DFT-r2SCAN run on monoclinic Ag2GeF6 (space group No. 14) finished: rms displacement at 298 K (F, a) = 0.203 Å, rms displacement at 298 K (F, b) = 0.215 Å, rms displacement at 298 K (F, c) = 0.211 Å
DFT-r2SCAN run on hexagonal Hf5Si3 (space group No. 193) finished: rms displacement at 298 K (Hf, c) = 0.064 Å, rms displacement at 298 K (Hf, perpendicular to c) = 0.060 Å, rms displacement at 298 K (Si, c) = 0.080 Å, rms displacement at 298 K (Si, perpendicular to c) = 0.062 Å
r2SCAN+rVV10 run on monoclinic Ba3Se2S (space group No. 15) finished: rms displacement at 298 K (Ba, a) = 0.103 Å, rms displacement at 298 K (Ba, b) = 0.104 Å, rms displacement at 298 K (Ba, c) = 0.103 Å, rms displacement at 298 K (Se, a) = 0.106 Å, rms displacement at 298 K (Se, b) = 0.107 Å, rms displacement at 298 K (Se, c) = 0.107 Å
DFT-r2SCAN run on trigonal In2TeO6 (space group No. 150) finished: rms displacement at 298 K (In, c) = 0.066 Å, rms displacement at 298 K (In, perpendicular to c) = 0.064 Å, rms displacement at 298 K (Te, c) = 0.060 Å, rms displacement at 298 K (Te, perpendicular to c) = 0.054 Å, rms displacement at 298 K (O, c) = 0.083 Å, rms displacement at 298 K (O, perpendicular to c) = 0.077 Å
DFT-r2SCAN run on DyVO4 (space group I41/a) finished: rms displacement at 298 K (Dy, c) = 0.062 Å, rms displacement at 298 K (Dy, perpendicular to c) = 0.066 Å, rms displacement at 298 K (V, c) = 0.069 Å, rms displacement at 298 K (V, perpendicular to c) = 0.058 Å, rms displacement at 298 K (O, c) = 0.082 Å, rms displacement at 298 K (O, perpendicular to c) = 0.082 Å
DFT-r2SCAN run on rhombohedral Zn3GaRhO6 (space group No. 160) finished: rms displacement at 298 K (O, c) = 0.077 Å, rms displacement at 298 K (O, perpendicular to c) = 0.075 Å
r2SCAN+U run on orthorhombic VB4O7 (space group No. 63) finished: rms displacement at 298 K (V, a) = 0.055 Å, rms displacement at 298 K (V, b) = 0.072 Å, rms displacement at 298 K (V, c) = 0.052 Å, rms displacement at 298 K (B, a) = 0.057 Å, rms displacement at 298 K (B, b) = 0.058 Å, rms displacement at 298 K (B, c) = 0.058 Å
DFT-r2SCAN run on In3AlN4 (space group Cm) finished: rms displacement at 298 K (N, a) = 0.072 Å, rms displacement at 298 K (N, b) = 0.073 Å, rms displacement at 298 K (N, c) = 0.072 Å
DFT-r2SCAN run on tetragonal MgIn2O4 (space group No. 91) finished: rms displacement at 298 K (Mg, c) = 0.074 Å, rms displacement at 298 K (Mg, perpendicular to c) = 0.074 Å, rms displacement at 298 K (In, c) = 0.068 Å, rms displacement at 298 K (In, perpendicular to c) = 0.067 Å, rms displacement at 298 K (O, c) = 0.076 Å, rms displacement at 298 K (O, perpendicular to c) = 0.076 Å
r2SCAN+rVV10 run on monoclinic BiTeSe (space group No. 12) finished: rms displacement at 298 K (Se, a) = 0.132 Å, rms displacement at 298 K (Se, b) = 0.120 Å, rms displacement at 298 K (Se, c) = 0.131 Å
r2SCAN+U run on tetragonal Mg6ZnVO8 (space group No. 123) finished: rms displacement at 298 K (O, c) = 0.065 Å, rms displacement at 298 K (O, perpendicular to c) = 0.065 Å
DFT-r2SCAN run on monoclinic ordered Cs0.5Li0.5F (space group No. 15) finished: rms displacement at 298 K (F, a) = 0.147 Å, rms displacement at 298 K (F, b) = 0.177 Å, rms displacement at 298 K (F, c) = 0.142 Å
r2SCAN+U+rVV10 run on TlMo2O2Cl7 (space group Pmmn) finished: rms displacement at 298 K (Tl, a) = 0.202 Å, rms displacement at 298 K (Tl, b) = 0.222 Å, rms displacement at 298 K (Tl, c) = 0.191 Å, rms displacement at 298 K (Mo, a) = 0.131 Å, rms displacement at 298 K (Mo, b) = 0.118 Å, rms displacement at 298 K (Mo, c) = 0.144 Å
DFT-r2SCAN run on monoclinic CuP2O6 (space group No. 15) finished: rms displacement at 298 K (Cu, a) = 0.112 Å, rms displacement at 298 K (Cu, b) = 0.075 Å, rms displacement at 298 K (Cu, c) = 0.083 Å, rms displacement at 298 K (P, a) = 0.096 Å, rms displacement at 298 K (P, b) = 0.072 Å, rms displacement at 298 K (P, c) = 0.084 Å
r2SCAN+rVV10 run on triclinic Fe(C4H4N8)(SCN)2·2H2O (space group No. 2) finished: rms displacement at 298 K (Fe, a) = 0.102 Å, rms displacement at 298 K (Fe, b) = 0.109 Å, rms displacement at 298 K (Fe, c) = 0.097 Å, rms displacement at 298 K (C, a) = 0.118 Å, rms displacement at 298 K (C, b) = 0.134 Å, rms displacement at 298 K (C, c) = 0.122 Å
r2SCAN+U run on rutile VO2 finished: rms displacement at 298 K (V, c) = 0.069 Å, rms displacement at 298 K (V, perpendicular to c) = 0.068 Å, rms displacement at 298 K (O, c) = 0.070 Å, rms displacement at 298 K (O, perpendicular to c) = 0.073 Å
DFT-r2SCAN run on tetragonal Ti5Si4 (space group No. 92) finished: rms displacement at 298 K (Ti, c) = 0.064 Å, rms displacement at 298 K (Ti, perpendicular to c) = 0.063 Å, rms displacement at 298 K (Si, c) = 0.065 Å, rms displacement at 298 K (Si, perpendicular to c) = 0.067 Å
DFT-r2SCAN run on rhombohedral Cu2Cr3GeS8 (space group No. 166) finished: rms displacement at 298 K (S, c) = 0.077 Å, rms displacement at 298 K (S, perpendicular to c) = 0.078 Å
r2SCAN+U run on monoclinic CoMn(PO4)2 (space group No. 11) finished: rms displacement at 298 K (P, a) = 0.072 Å, rms displacement at 298 K (P, b) = 0.069 Å, rms displacement at 298 K (P, c) = 0.064 Å, rms displacement at 298 K (O, a) = 0.085 Å, rms displacement at 298 K (O, b) = 0.091 Å, rms displacement at 298 K (O, c) = 0.085 Å
r2SCAN+rVV10 run on W2Te3Se (space group Pm) finished: rms displacement at 298 K (Se, a) = 0.088 Å, rms displacement at 298 K (Se, b) = 0.079 Å, rms displacement at 298 K (Se, c) = 0.090 Å
r2SCAN+U run on NiSnF6 (space group R-3) finished: rms displacement at 298 K (Ni, c) = 0.081 Å, rms displacement at 298 K (Ni, perpendicular to c) = 0.087 Å, rms displacement at 298 K (Sn, c) = 0.076 Å, rms displacement at 298 K (Sn, perpendicular to c) = 0.082 Å, rms displacement at 298 K (F, c) = 0.116 Å, rms displacement at 298 K (F, perpendicular to c) = 0.112 Å
r2SCAN+U+rVV10 run on monoclinic CoMn5O12 (space group No. 12) finished: rms displacement at 298 K (O, a) = 0.068 Å, rms displacement at 298 K (O, b) = 0.068 Å, rms displacement at 298 K (O, c) = 0.087 Å
DFT-r2SCAN run on triclinic YSc3(BO3)4 (space group No. 2) finished: rms displacement at 298 K (Y, a) = 0.077 Å, rms displacement at 298 K (Y, b) = 0.069 Å, rms displacement at 298 K (Y, c) = 0.071 Å, rms displacement at 298 K (Sc, a) = 0.068 Å, rms displacement at 298 K (Sc, b) = 0.068 Å, rms displacement at 298 K (Sc, c) = 0.069 Å
DFT-r2SCAN run on trigonal Ca10(PO4)6S (space group No. 147) finished: rms displacement at 298 K (Ca, c) = 0.082 Å, rms displacement at 298 K (Ca, perpendicular to c) = 0.097 Å, rms displacement at 298 K (P, c) = 0.072 Å, rms displacement at 298 K (P, perpendicular to c) = 0.074 Å, rms displacement at 298 K (O, c) = 0.104 Å, rms displacement at 298 K (O, perpendicular to c) = 0.110 Å
DFT-r2SCAN run on monoclinic Sr2LaPtO6 (space group No. 14) finished: rms displacement at 298 K (Sr, a) = 0.098 Å, rms displacement at 298 K (Sr, b) = 0.094 Å, rms displacement at 298 K (Sr, c) = 0.099 Å, rms displacement at 298 K (La, a) = 0.077 Å, rms displacement at 298 K (La, b) = 0.074 Å, rms displacement at 298 K (La, c) = 0.080 Å
r2SCAN+U run on tetragonal WMo2O6 (space group No. 136) finished: rms displacement at 298 K (W, c) = 0.053 Å, rms displacement at 298 K (W, perpendicular to c) = 0.056 Å, rms displacement at 298 K (Mo, c) = 0.055 Å, rms displacement at 298 K (Mo, perpendicular to c) = 0.058 Å, rms displacement at 298 K (O, c) = 0.069 Å, rms displacement at 298 K (O, perpendicular to c) = 0.079 Å
DFT-r2SCAN run on monoclinic CdP2O6 (space group No. 15) finished: rms displacement at 298 K (Cd, a) = 0.098 Å, rms displacement at 298 K (Cd, b) = 0.097 Å, rms displacement at 298 K (Cd, c) = 0.099 Å, rms displacement at 298 K (P, a) = 0.093 Å, rms displacement at 298 K (P, b) = 0.090 Å, rms displacement at 298 K (P, c) = 0.100 Å
DFT-r2SCAN run on tetragonal EuHBr (space group No. 129) finished: rms displacement at 298 K (Eu, c) = 0.123 Å, rms displacement at 298 K (Eu, perpendicular to c) = 0.093 Å, rms displacement at 298 K (H, c) = 0.161 Å, rms displacement at 298 K (H, perpendicular to c) = 0.158 Å, rms displacement at 298 K (Br, c) = 0.123 Å, rms displacement at 298 K (Br, perpendicular to c) = 0.108 Å
DFT-r2SCAN run on orthorhombic CaSeO3 (space group No. 62) finished: rms displacement at 298 K (O, a) = 0.113 Å, rms displacement at 298 K (O, b) = 0.103 Å, rms displacement at 298 K (O, c) = 0.099 Å
DFT-r2SCAN run on orthorhombic Ag3PSe4 (space group No. 31) finished: rms displacement at 298 K (Se, a) = 0.152 Å, rms displacement at 298 K (Se, b) = 0.141 Å, rms displacement at 298 K (Se, c) = 0.146 Å
r2SCAN+rVV10 run on trigonal Mg2Al2S5 (space group No. 164) finished: rms displacement at 298 K (Mg, c) = 0.108 Å, rms displacement at 298 K (Mg, perpendicular to c) = 0.101 Å, rms displacement at 298 K (Al, c) = 0.098 Å, rms displacement at 298 K (Al, perpendicular to c) = 0.091 Å, rms displacement at 298 K (S, c) = 0.096 Å, rms displacement at 298 K (S, perpendicular to c) = 0.094 Å
DFT-r2SCAN run on Mg3Ti2O7 (space group Cmc21) finished: rms displacement at 298 K (O, a) = 0.078 Å, rms displacement at 298 K (O, b) = 0.075 Å, rms displacement at 298 K (O, c) = 0.076 Å